DFT results

vdW-DF3-opt2 predicts that tetragonal Cu$_{2}$BiInSe$_{4}$ in I$\bar{4}$2m has a m$_{e}$* of 0.64 m_e.
PBEsol predicts that rhombohedral Pb$_{3}$MgSe$_{4}$ in R$\bar{3}$m (+1.5% uniaxial strain along [1-100], other dimensions held) (remark: doubtful: the gap is so narrow that the bands may be inverted) has a m$_{e}$* of 0.21 m_e.